Calculated properties

Crystal; Symmetry; Theory; Result
Cu9Mg2Yb; P6_3/mmc, #194; r2SCAN meta-GGA; "real part ε1 of the complex permittivity for 633 nm light -15; ε″(633 nm) 8.6"
RuNi15Fe4; P4/mmm, #123; r2SCAN meta-GGA; site-resolved magnetic moment (Ru) 1.69 Bohr magnetons